HSE06+D3(BJ) gives ordered Ge₀.₂₅Sn₀.₇₅S₁.₅Te₀.₅ (P3m1, No. 156) (remark: doubtful: it includes the strain energy of another functional's geometry) a formation energy from the elements of -0.35 eV atom⁻¹.
HSE06+D3(BJ) predicts that Mo3WSe8 (P-6m2) (remark: doubtful: it includes the strain energy of another functional's geometry) has a formation energy from the elements of -0.70 eV atom⁻¹.
DFT (PBEsol) predicts that rosiaite-type NiSb2O6 (P-31m) has a formation energy from the elements of -1.26 eV atom⁻¹.
DFT (r2SCAN) predicts that Ru₂NiSn (P4/mmm, No. 123) has a formation energy from the elements of 0.12 eV atom⁻¹.
DFT (LDA) gives Ba₂IrS₆ (Fm3̄m, No. 225) (remark: doubtful: it includes the strain energy of another functional's geometry) a formation energy from the elements of -1.11 eV atom⁻¹.
DFT (PBEsol) predicts that MgCdNi4Ga2 (Cmmm) (remark: doubtful: it relaxed to a cell whose proportions differ from the given one's by over 8%) has a formation energy from the elements of -0.24 eV atom⁻¹.
DFT (PBEsol) gives Ir₃NiGa₂ (P3̄m1, No. 164) a formation energy from the elements of -0.26 eV atom⁻¹.
DFT (r2SCAN) gives LaCuSn₂ (Cmcm, No. 63) a formation energy from the elements of -0.60 eV atom⁻¹.
DFT (PBEsol) gives Nb₃HfSi₂Sn₂ (P6̄m2, No. 187) a formation energy from the elements of -0.32 eV atom⁻¹.
DFT (r2SCAN) predicts that Si₂CO₆ (C222, No. 21) has a formation energy from the elements of -2.27 eV atom⁻¹.
hybrid DFT (HSE06) gives Rb4AuI2Cl (P-1) a formation energy from the elements of -1.40 eV atom⁻¹.
DFT (PBEsol) predicts that Pd₂AgSb (P4/mmm, No. 123) has a formation energy from the elements of -0.26 eV atom⁻¹.
vdW-DF gives ordered Hf₀.₂₅Zr₀.₇₅P (P3m1, No. 156) (remark: doubtful: it includes the strain energy of another functional's geometry) a formation energy from the elements of -1.37 eV atom⁻¹.
MACE-MPA-0 (machine-learned potential) predicts that wurtz-stannite Ag2HgGeS4 (Pmn21) has a formation energy from the elements of -0.23 eV atom⁻¹.
DFT (r2SCAN) predicts that Ca₂ScAgS₄ (P2/m, No. 10) (remark: doubtful: it includes the strain energy of another functional's geometry) has a formation energy from the elements of -1.87 eV atom⁻¹.
DFT (r2SCAN) gives 1T-palladium diselenide (remark: doubtful: it includes the strain energy of another functional's geometry) a formation energy from the elements of -0.30 eV atom⁻¹.
revTPSS gives YbPt₅ (P6/mmm, No. 191) (remark: doubtful: it includes the strain energy of another functional's geometry) a formation energy from the elements of -0.55 eV atom⁻¹.
rSCAN gives Sc2TiN3 (P-3m1) (remark: doubtful: it includes the strain energy of another functional's geometry) a formation energy from the elements of -2.15 eV atom⁻¹.
PET-OMAD-S (machine-learned potential) predicts that Hf₃Cu₄SiGe (P6̄, No. 174) has a formation energy from the elements of -0.51 eV atom⁻¹.
DFT (PBEsol) predicts that InYTe₂ (P4/mmm, No. 123) has a formation energy from the elements of -0.83 eV atom⁻¹.
MS0 predicts that LiVOsSn (F4̄3m, No. 216) has a formation energy from the elements of -0.28 eV atom⁻¹.
PET-MAD-S 1.6 (machine-learned potential) gives Y5Zr3N8 (R-3m) a formation energy from the elements of -1.99 eV atom⁻¹.
vdW-DF-cx gives Hf₄Ru₃Zn (P4/mmm, No. 123) a formation energy from the elements of -0.64 eV atom⁻¹.
SG4 gives carbon diselenide (Cmce, No. 64) (remark: doubtful: it includes the strain energy of another functional's geometry) a formation energy from the elements of 0.80 eV atom⁻¹.